Calculated properties

r²SCAN+rVV10 run on adsorbate-free β-Ga2O3(010), surface Ga atom (bonded to H and 3 O; 0.1 Å above the adsorbate-free surface's top heavy atom) beside reacted H2 (split into H (on Ga) and H (on O)), adsorbed at a surface density of 0.73 × 10¹⁴ per cm² (remark: the surface is metastable, as it has a lower form; other products may be lower) finished: bond length Ga-H = 1.56 Å, shortest bond length Ga-O = 1.79 Å, longest bond length Ga-O = 1.94 Å